First-principles data

DFT-HSE06 gives the oxygen vacancy with 2 added fluorine atoms near the interface of SiO$_{2}$ deposited on 4H-SiC(11-20) (0.6 angstroms inside the SiO$_{2}$ (amorphous) from interface 1) (remark: one site in one model; its rebonding leaves an atom further out short of a bond) a total spin magnetisation in charge state +1 of 1 Bohr magnetons and a largest atomic Hirshfeld spin population, on C, charge state +1 of 0.60 Bohr magnetons.

DFT-HSE06 gives Cl on an outer site of S in free-standing monolayer TiS3 (remark: such sites, shapes and spins missed their lab check) a total spin magnetisation (q = +1) of 0.0 Bohr magnetons, a nearest-neighbour Cl–S distance in charge state +1 of 2.02 Å, a q$_{Bader}$(Cl), charge state +1 of -0.24 e, a total spin magnetisation (q = 0) of 1 Bohr magnetons, a nearest-neighbour Cl–S distance in charge state 0 of 2.04 Å and a q$_{Bader}$(Cl), charge state 0 of -0.28 e.

DFT-HSE06 predicts that O-deficient site (V_O) with added N close to the a-HfO$_{2}$/a-SiO$_{2}$ interface (1.2 angstroms inside the HfO$_{2}$ (amorphous) from interface 1) (remark: one site in one model) has a total spin magnetisation in charge state 0 of 1 Bohr magnetons, a nearest-neighbour distance of the N atom (N–Hf), q = 0 of 2.138 Å, an intrinsic atomic orbital charge, N atom, q = 0 of -0.69 e and a largest atomic Hirshfeld spin population, on N, charge state 0 of 0.75 Bohr magnetons.

DFT-HSE06 gives Zn_Al defect near the interface between amorphous Al$_{2}$O$_{3}$ and the amorphous InGa$_{3}$Zn$_{2}$O$_{8}$ beneath it (5-coordinated site (all O) in amorphous InGa$_{3}$Zn$_{2}$O$_{8}$, 0.2 Å away from interface 1) (remark: one site in one model) a total spin magnetisation in charge state +1 of 0.00 Bohr magnetons, a nearest-neighbour distance of the Zn atom (Zn–O), q = +1 of 1.885 Å and an intrinsic atomic orbital charge, Zn atom, q = +1 of 1.55 e.

DFT-HSE06 predicts that a Si vacancy near the Al$_{2}$O$_{3}$/Si(001) interface (3.0 Å into the Si from interface 2, the lower (001) face of Si against Al2O3, at a site bonded to 4 Si) (remark: one site in one model) has a total spin magnetisation in charge state +1 of 1 Bohr magnetons, a minimum Si–Si distance across the vacancy (q = +1) of 2.74 Å and a largest atomic Hirshfeld spin population, on Si, charge state +1 of 0.51 Bohr magnetons.

DFT-HSE06 predicts that an As vacancy in the interface region of Al$_{2}$O$_{3}$ on As-terminated In$_{0.5}$Ga$_{0.5}$As(001) (d = 3.8 Å from interface 1 on the In$_{0.5}$Ga$_{0.5}$As side, upper In$_{0.5}$Ga$_{0.5}$As (001) face with As termination contacting Al$_{2}$O$_{3}$, 2×Ga + 2×In coordination) (remark: one site in one model; the defect moves or rebonds away from this site) has a total spin magnetisation in charge state -3 of 0.00 Bohr magnetons and a minimum Ga–Ga distance across the vacancy (q = -3) of 2.43 Å.

DFT-HSE06 predicts that C on N's site with added H near the interface of Al2O3 on GaN(0001) (N-face GaN(000-1)/Al$_{2}$O$_{3}$, interface no. 2, 6.1 Å on the GaN side) (remark: one site in one model; the passivant doesn't stay bonded at the defect) has a total spin magnetisation in charge state +1 of 1 Bohr magnetons and a largest atomic Hirshfeld spin population, on C, charge state +1 of 0.43 Bohr magnetons.

DFT-HSE06 predicts that a vacant arsenic site near the boundary between the HfO$_{2}$ overlayer and indium-terminated InAs(001) (1.9 Å from interface 1 toward the InAs bulk, top cation-terminated (001) InAs/HfO$_{2}$ boundary, bonds to 4 In) (remark: one site in one model) has a total spin magnetisation in charge state 0 of 1 Bohr magnetons, a minimum In–In distance across the vacancy (q = 0) of 2.94 Å and a largest atomic Hirshfeld spin population, on In, charge state 0 of 0.28 Bohr magnetons.

DFT-HSE06 gives an O vacancy near the interface of HfO2 on In-terminated InP(001) (3.3 Å into the amorphous HfO2 from interface 1, the upper cation-terminated (001) face of InP against HfO2, at a site bonded to 4 Hf) (remark: one site in one model) a total spin magnetisation in charge state +1 of 1 Bohr magnetons, a minimum Hf–Hf distance across the vacancy (q = +1) of 3.38 Å and a largest atomic Hirshfeld spin population, on Hf, charge state +1 of 0.37 Bohr magnetons.

HSE06+D3(BJ) gives interstitial O near the interface of amorphous HfO2 on monolayer MoS2 (0.1 Å into the monolayer MoS2 from interface 2, bonded to 3 Hf at charge +2, bonded to 3 Hf at charge -2) (remark: one site in one model; the defect moves or rebonds away from this site) a total spin magnetisation in charge state +1 of 1 Bohr magnetons, a nearest-neighbour distance of the O atom (O–Hf), q = +1 of 2.080 Å, an intrinsic atomic orbital charge, O atom, q = +1 of -0.77 e and a largest atomic Hirshfeld spin population, on O, charge state +1 of 0.56 Bohr magnetons.

DFT-HSE06 predicts that a Ga vacancy near the interface of pseudomorphic Al0.5Ga0.5N on GaN(0001) (3.5 Å into the Al0.5Ga0.5N from interface 2, the N face, (000-1), of GaN against Al0.5Ga0.5N, at a site bonded to 4 N) (remark: one site in one model; the defect moves or rebonds away from this site) has a total spin magnetisation in charge state +2 of 1 Bohr magnetons, a minimum N–N distance across the vacancy (q = +2) of 1.42 Å and a largest atomic Hirshfeld spin population, on N, charge state +2 of 0.58 Bohr magnetons.

DFT-HSE06 gives an O vacancy in the interfacial region between an amorphous Al$_{2}$O$_{3}$ film and the ZnO(11-20) substrate (site with 2 Al and 1 Zn neighbors in amorphous Al$_{2}$O$_{3}$, 0.8 Å away from interface 2) (remark: one site in one model) a total spin magnetisation in charge state 0 of 0.00 Bohr magnetons and a shortest distance between neighboring atoms across the vacancy, Al-Zn, charge state 0 of 2.65 Å.